Computed values

Q: What does r²SCAN give for V₃Co₅ [No. 65]?
A: The Im ε_inter at ħω = 3 eV is 29 and the Im ε_inter at ħω = 5 eV is 7.8.

Task: estimate the r²SCAN result for Ag₆HfF₁₂ [No. 148].
Answer: N(E_F) 0.46 per eV per atom

Q: What does r²SCAN give for La₂ScZrAs₄ [No. 10]?
A: The modulus of rigidity is 53.5 GPa, the E is 133 GPa, the transverse contraction ratio is 0.25, the ρ is 6.03 g/cm³, the bulk modulus is 87.3 GPa and the universal anisotropy index A^U is 0.77.

Task: estimate the r2SCAN+rVV10 result for BiTe₂ [No. 12].
Answer: modulus of rigidity 10.6 GPa, E 27.9 GPa, transverse contraction ratio 0.31, ρ 7.32 g/cm³, bulk modulus 20.9 GPa and universal anisotropy index A^U 3.7

Q: What does r2SCAN+rVV10 give for C18H13N3O [P-1]?
A: The formation enthalpy is -0.02 eV per atom.

Task: estimate the r²SCAN result for GdMgCu [No. 189].
Answer: partial DOS of Gd 5d states at E_F per eV and Gd atom 1.40, partial DOS of Gd 4f states at E_F per eV and Gd atom 0.050 and partial DOS of Cu 3d states at E_F per eV and Cu atom 0.095

Task: estimate the r²SCAN result for Sc3Mg2Ir [Cmmm].
Answer: number of 3d electrons per scandium atom in filled states 2.0, E_F-referenced center of mass of the occupied Sc 3d partial DOS -1.81 eV, number of 5d electrons per iridium atom in filled states 8.1 and E_F-referenced center of mass of the occupied Ir 5d partial DOS -3.09 eV

Q: What does r²SCAN give for Sr5AgAu2 [I4/mcm]?
A: The principal component of the electric field gradient at the silver site is -4.59 ×10²¹ V/m² and the electric field gradient asymmetry η at the silver nucleus is 0.00.

Q: What does r²SCAN give for KSbF₄ [No. 59]?
A: The energy above the convex hull is 0.0 meV per atom, the cohesive energy per atom is 3.89 eV per atom, the ρ is 3.71 g/cm³ and the spin-orbit-corrected formation energy per atom is -2.734 eV per atom.

Q: What does r2SCAN+U give for Mg₃₀TiVO₃₂ [No. 123]?
A: The principal component of the electric field gradient at the titanium site is -5.40 ×10²¹ V/m², the electric field gradient asymmetry η at the titanium nucleus is 0.22, the absolute value of the nuclear quadrupole coupling constant of titanium is 32.2 MHz, the highest Ti NQR frequency is 6.88 MHz, the principal component of the electric field gradient at the vanadium site is -1.33 ×10²¹ V/m² and the electric field gradient asymmetry η at the vanadium nucleus is 0.15.

Q: What does r²SCAN give for RaCo₂P₂ [No. 139]?
A: The formation enthalpy is -0.78 eV per atom.

Q: What does r²SCAN give for Ti₂RuPd [No. 123]?
A: The average Bader charge of Ti is 1.43 e, the average Bader charge of Ru is -1.49 e and the average Bader charge of Pd is -1.37 e.

Task: estimate the r²SCAN result for Mn₂Pd₉In [No. 123].
Answer: average Bader charge of Mn 0.97 e, average Bader charge of Pd -0.31 e and average Bader charge of In 0.84 e

Q: What does r²SCAN give for LaMgPd₄Sn₂ [No. 166] (remark: metallic, and in good metals electrons carry most of the heat)?
A: The B/G ratio is 2.97, the compressional wave velocity is 4.11 km s⁻¹, the S-wave velocity V_S is 1.98 km s⁻¹, the Debye-averaged speed of sound is 2.23 km s⁻¹, the characteristic Debye temperature Θ is 246 K and the minimum lattice thermal conductivity is 0.62 W m⁻¹ K⁻¹.

Q: What does r²SCAN give for UW₄C₄ [No. 83]?
A: The average Bader charge of U is 1.82 e, the average Bader charge of W is 1.19 e and the average Bader charge of C is -1.65 e.

Q: What does r2SCAN shifted to the HSE06 gap give for HgCo(SCN)₄ [No. 82]?
A: The static refractive index n(0) is 1.97, the ε_inf is 3.89, the index of refraction at 589 nm is 2.06, the birefringence Δn at long wavelengths is 0.190, the birefringence at 589 nm is 0.232 and the reciprocal dispersive power is 15.

Q: What does r²SCAN give for Sr₅MnN₅ [No. 12]?
A: The NN Mn–N separation is 1.73 Å and the NN Sr–N separation is 2.52 Å.

Task: estimate the r2SCAN+rVV10 result for CsTlZnBr₄ [No. 11].
Answer: n-type DOS effective mass 1.3 mₑ, 300 K effective density of conduction-band states N_C 3.8e+19 per cm³, ΔE to next CB 0.13 eV, effective hole mass 1.3 mₑ, hole DOS mass m_dh 1.5 mₑ and effective DOS N_v (T = 300 K) 4.8e+19 per cm³

Task: estimate the r²SCAN result for CrMnPt₆ [No. 123].
Answer: N(E_F) 1.13 per eV per atom

Task: estimate the r2SCAN+rVV10 result for TiOF₂ [No. 20].
Answer: number of 3d electrons per titanium atom in filled states 1.8, Ti 3d-band center vs. VBM (occupied states) -2.92 eV, number of 2p electrons per oxygen atom in filled states 4.7, O 2p-band center vs. VBM (occupied states) -1.38 eV, number of 2p electrons per fluorine atom in filled states 5.5 and F 2p-band center vs. VBM (occupied states) -2.94 eV

Q: What does r²SCAN give for Nb₅SnGe₂ [No. 140]?
A: The plasma frequency is 3.58 eV, the Fermi-surface rms average of v_F is 4.20 ×10⁵ m/s, the bulk resistivity × electron mean free path is 17.1 ×10⁻¹⁶ Ω m², the smallest principal plasma frequency is 3.31 eV, the maximum plasma energy ħω_p is 4.08 eV and the product of resistivity and electron mean free path along the most favourable axis is 13.9 ×10⁻¹⁶ Ω m².

Q: What does r2SCAN+rVV10 give for SrCaMgAs₂ [No. 36]?
A: The E(VB) − E(VB−1) is 0.18 eV.

Task: estimate the r²SCAN result for Ag₃Zn₂Ga [No. 63].
Answer: absorption cross section per unit volume of a small sphere in water from 400 to 700 nm 9.0 μm²/μm³ and absorption cross section per unit volume of a small sphere in water from 700 to 1350 nm 2.1 μm²/μm³

Q: What does r2SCAN+rVV10 give for C₇H₇CuNO₆ [No. 15]?
A: The on-site magnetic moment m_N is 0.04 μB and the on-site magnetic moment m_Cu is 0.71 μB.